Calculated properties

Within GGA-PBEsol, B2 RhMg is found to have a DOS near E<sub>F</sub> (about ±0.2 eV) of 0.636 states/eV per atom. metallic silver was studied in r²SCAN, where its DOS near E<sub>F</sub> (about ±0.2 eV) equals 0.257 states/eV per atom, its mean Fermi speed equals 14.73 10⁵ m/s, its Voigt–Reuss–Hill shear modulus equals 29.53 GPa, its Hill-averaged Young's modulus equals 80.87 GPa, its elastic constant C<sub>11</sub> equals 124.0 GPa and its elastic constant C<sub>12</sub> equals 92.82 GPa. In experiments on it, the shear modulus is 30 GPa (polycrystal, annealed, commercial purity), the Young's modulus is 76 GPa (fcc), the C11 is 122.2 GPa (fcc, single crystal, 298 K, adiabatic) and the C12 is 93.4 GPa (A1, single crystal, 298 K, adiabatic). Within RPBE, C40 niobium disilicide is found to have a DOS near E<sub>F</sub> (about ±0.2 eV) of 0.387 states/eV per atom. Within GGA-PBE, Cr3Si-type V<sub>3</sub>Ni is found to have a DOS near E<sub>F</sub> (about ±0.2 eV) of 1.417 states/eV per atom. Within LAK, HfZr2Nb2N5 (space group R3m) is found to have a DOS near E<sub>F</sub> (about ±0.2 eV) of 0.357 states/eV per atom. Within GGA-PBE, In2NP (space group R3m) is found to have a DOS near E<sub>F</sub> (about ±0.2 eV) of 0.124 states/eV per atom. Within r²SCAN, NiAs-type CrTe (space group P63/mmc) is found to have a DOS near E<sub>F</sub> (about ±0.2 eV) of 0.353 states/eV per atom, a mean Fermi speed of 4.220 10⁵ m/s, a spin polarization P close to the Fermi level of 95.70 % and a maximum atom-resolved spin moment of 3.841 μ_B. Measurements on it find an ordered moment of 2.45 μB (NiAs type, for Cr). the lanthanum iron titanium oxide La<sub>2</sub>FeTiO<sub>6</sub> (space group Fm-3m) was studied in GGA-PBEsol, where its DOS near E<sub>F</sub> (about ±0.2 eV) equals 0.260 states/eV per atom, its spin polarization P close to the Fermi level equals -92.50 % and its maximum atom-resolved spin moment equals 3.356 μ_B. hafnium(III) chloride (space group P6<sub>3</sub>/mcm) was studied in PBE+D3(BJ) (remark: doubtful), where its DOS near E<sub>F</sub> (about ±0.2 eV) equals 0.368 states/eV per atom. Within GGA-PBE, PbSi<sub>3</sub>C<sub>2</sub>Ge<sub>2</sub> (space group P3m1) (on the lattice of SnSi3C2Ge2) is found to have a DOS near E<sub>F</sub> (about ±0.2 eV) of 0.208 states/eV per atom. Within r²SCAN, MnVAsBi (space group P3m1) is found to have a DOS near E<sub>F</sub> (about ±0.2 eV) of 0.639 states/eV per atom, a mean Fermi speed of 3.035 10⁵ m/s, a spin polarization P close to the Fermi level of 7.37 % and a maximum atom-resolved spin moment of 3.325 μ_B. CrWN2 (space group P-6m2) was studied in revPBE, where its DOS near E<sub>F</sub> (about ±0.2 eV) equals 0.750 states/eV per atom, its mean Fermi speed equals 2.657 10⁵ m/s, its spin polarization P close to the Fermi level equals 46.10 % and its maximum atom-resolved spin moment equals 1.144 μ_B. Ru<sub>2</sub>CuAl<sub>6</sub> intermetallic (space group C2/m) was studied in r²SCAN, where its DOS near E<sub>F</sub> (about ±0.2 eV) equals 0.191 states/eV per atom. Within PBE+D3(BJ), Ga<sub>4</sub>NPAs<sub>2</sub> (space group Pmm2) is found to have a DOS near E<sub>F</sub> (about ±0.2 eV) of 0.199 states/eV per atom. Within r²SCAN, Heusler YCu2In (space group Fm-3m) is found to have a DOS near E<sub>F</sub> (about ±0.2 eV) of 0.319 states/eV per atom, a mean Fermi speed of 7.215 10⁵ m/s, a Voigt–Reuss–Hill shear modulus of 41.68 GPa, a Hill-averaged Young's modulus of 108.9 GPa, an elastic constant C<sub>11</sub> of 140.3 GPa and an elastic constant C<sub>12</sub> of 70.90 GPa. the yttrium bismuth oxide Y<sub>2</sub>BiO<sub>2</sub> (space group I4/mmm) was studied in r²SCAN (remark: doubtful), where its DOS near E<sub>F</sub> (about ±0.2 eV) equals 0.116 states/eV per atom.